Within r²SCAN, cubic GeSe2 (space group Pa-3, #205) is found to have a DOS within ~0.4 eV of E_F of 0.189 states/eV per atom.
Zn substituting for Al in W2AlGaB2 (space group C2) (1 in 5) was studied in r²SCAN, where its DOS within ~0.4 eV of E_F equals 0.189 states/eV per atom.
The (001) surface plane of beta-InGaO3 (d_slab = 11.8 Å) was studied in PBEsol, where its mean nearest-neighbour distance equals 1.895 Å, its geometric slab thickness excluding atomic radii equals 10.84 Å and its shortest interatomic distance equals 1.815 Å.
Within HSE06@PBE, monoclinic Ge4SnSiN8 (space group Pm, #6) is found to have a calculated VBM–CBM gap of 3.22 eV.